Computed values

## Li5Fe3O2F10 in P1
r2SCAN+U results
energy above hull: 76 meV/atom
density: 3.45 g/cm³

## CdBeBr4 in P-42c
r2SCAN+rVV10 results
energy above hull: 40 meV/atom
cohesive energy: 2.91 eV/atom
density: 4.16 g/cm³

## Hf4Au2CN in P-3m1
r2SCAN results
mean Bader charge (Hf): 1.79 e
mean Bader charge (Au): -1.45 e
mean Bader charge (C): -2.22 e
mean Bader charge (N): -2.02 e

## Rb3La2PaS6 in C2/m
r2SCAN+rVV10 results
volume: 29.4 Å³ per atom

## Ca2Mn2C3 in C2/m
r2SCAN results
elastic constant (C44): 20.7 GPa
elastic constant (C55): 64.3 GPa
elastic constant (C66): 63.7 GPa
elastic constant (C15): -17.7 GPa
elastic constant (C25): 8.5 GPa
elastic constant (C35): -8.1 GPa

## MgZnF4 in Pnc2
r2SCAN results
electron mass (along c): 0.51 m_e
electron mass (along a): 0.52 m_e
electron mass (along b): 0.54 m_e

## Pd5Cu2Ag2 in P-1
r2SCAN results
states at the Fermi level per eV per atom of its element (Pd 4d): 0.82
states at the Fermi level per eV per atom of its element (Cu 3d): 0.20
states at the Fermi level per eV per atom of its element (Ag 4d): 0.072

## CrSI in Pmmn
r2SCAN+rVV10 results
hole mass within layers: 1.2 m_e
hole density of states mass: 1.4 m_e
effective density of valence states at 300 K: 4e+19 per cm³
distance to the next valence band of its spin: 0.03 eV
distance to the valence top of the other spin: 0.19 eV

## HgThCl6 in R-3
r2SCAN+rVV10 shifted to the HSE06 gap results
refractive index at long wavelengths: 1.92
electronic permittivity: 3.70
refractive index at 589 nm: 1.97
birefringence at long wavelengths: 0.004
birefringence at 589 nm: 0.005
Abbe number: 25

## Ti6CoCu in I4/mmm
r2SCAN results
log moment slope with log volume: 2.05
hydrostatic bulk modulus: 127 GPa

## CaBi2PdO6 in R3
r2SCAN + SOC results
valence spin splitting: 0.00 meV
conduction spin splitting: 38 meV
conduction spin splitting coefficient α: 0.33 eV Å

## Tl3InAt4 in I4/mmm
r2SCAN+rVV10 results
nearest neighbours (In–At): 3.50 Å
nearest neighbours (Tl–At): 3.52 Å

## CsCuCdF6 in Imma
r2SCAN results
hole mass (along b): 1.3 m_e
hole mass (along c): 2.8 m_e
hole mass (along a): 5.2 m_e

## WPd4 in R-3m
r2SCAN results
electrons per atom (filled shells, W 5d): 4.8
band centre from the Fermi level (filled shells, W 5d): -3.10 eV
electrons per atom (filled shells, Pd 4d): 9.2
band centre from the Fermi level (filled shells, Pd 4d): -2.84 eV

## Cs2PuI2Cl4 in I4/mmm
r2SCAN+rVV10 results
volume: 36.7 Å³ per atom

## C6H9CdCl2N3S in P-1
r2SCAN+rVV10 results
formation energy: -0.26 eV per atom

## Cu2ZnGeSe2S2 in Pmn21
r2SCAN results
mean Bader charge (Cu): 0.49 e
mean Bader charge (Zn): 0.89 e
mean Bader charge (Ge): 1.17 e
mean Bader charge (Se): -0.66 e
mean Bader charge (S): -0.85 e

## Hf5TiN6 in C2/m
r2SCAN results
calculated band gap with spin-orbit coupling: 0.00 eV

## Ca3Ni7C2 in R-3m
r2SCAN results
permittivity at 633 nm (ε1): -1.6
permittivity at 633 nm (ε2): 16

## SmDyEr2N4 in P2/m
r2SCAN results
mean electron effective mass: 0.19 electron masses

## Rb3NpSb2Te6 in C2/m
r2SCAN+rVV10 results
mean Bader charge (Rb): 0.77 e
mean Bader charge (Np): 1.67 e
mean Bader charge (Sb): 0.74 e
mean Bader charge (Te): -0.91 e

## SrYMg30O32 in P4/mmm
r2SCAN results
formation energy: -2.89 eV per atom

## ZnIrTaO6 in P42nm
r2SCAN results
mean Bader basin volume (Zn): 8.6 Å³
mean Bader basin volume (Ir): 11.3 Å³
mean Bader basin volume (Ta): 9.1 Å³
mean Bader basin volume (O): 11.8 Å³

## ScPd9In2 in P4/mmm
r2SCAN results
bulk modulus: 160 GPa

## Sc3Cu4Si4 in Immm
r2SCAN results
formation energy: -0.58 eV per atom

## PdPtBi in C2/m
r2SCAN results
absorption of a small sphere in water (400 to 700 nm): 17 μm²/μm³
absorption of a small sphere in water (700 to 1350 nm): 4.2 μm²/μm³

## La2NiGa3 in Fmmm
r2SCAN results
states at the Fermi level: 0.97 per eV per atom

## LaAgSn in Pnma
r2SCAN results
field gradient Vzz (La): 2.25 ×10²¹ V/m²
field gradient's asymmetry (La): 0.27
quadrupole coupling size (La): 11.2 MHz
highest NQR line (La): 2.38 MHz
field gradient Vzz (Ag): 6.46 ×10²¹ V/m²
field gradient's asymmetry (Ag): 0.02

## Pt4Ag2Au5 in P-1
r2SCAN results
states at the Fermi level per eV per atom of its element (Pt 5d): 0.58
states at the Fermi level per eV per atom of its element (Ag 4d): 0.050
states at the Fermi level per eV per atom of its element (Au 5d): 0.099

## TiFeGe2 in Pbam
r2SCAN results
remark: metallic, and in good metals electrons carry most of the heat
bulk over shear modulus: 1.70
longitudinal sound speed: 5.77 km/s
transverse sound speed: 3.31 km/s
mean sound speed: 3.68 km/s
Debye temperature: 450 K
minimum lattice thermal conductivity: 1.2 W/(m K)

## PaTi4S8 in R-3m
r2SCAN results
states at Fermi level with spin-orbit coupling: 0.36 per eV per atom

## La6Ge2PS3 in C2/m
r2SCAN+rVV10 results
permittivity at 633 nm (ε1): 4.5
permittivity at 633 nm (ε2): 6.6